With HSE06, we obtain for Ba3ZnCdSb4 (Cm) a mixing energy relative to Ba3Zn2Sb4 and Ba3Cd2Sb4 in the C2/m structure of 5.377 meV atom⁻¹.